First-principles data

PBEsol ΔSCF on r2SCAN geometries gives Te on As's site next to a vacancy of As in CuAu-I ordered InGaAs2 (P-4m2) (In and Ga in alternate (001) planes (the real alloy is mostly random), charge 0, atom: Te with 2 Ga at 2.70 Å and 2 In at 2.81 to 3.43 Å, part of the defect) (remark: such values missed their lab check, which had only other elements; one k-point can split like atoms by about 0.3 eV) a Te 3d XPS chemical shift vs. Te on the As site (q = +1) of -0.52 eV.
PBEsol ΔSCF on r2SCAN geometries predicts that a P atom occupying a Te lattice site (P_Te) in zinc-blende CdTe (F-43m, #216) (charge -1, atom: Te with 4 Cd at 2.83 to 2.90 Å, 4.6 Å from the defect) (remark: such values missed their lab check, which had only other elements) has a Te 3d core-level shift (CLS) referenced to the ideal bulk crystal of -0.29 eV.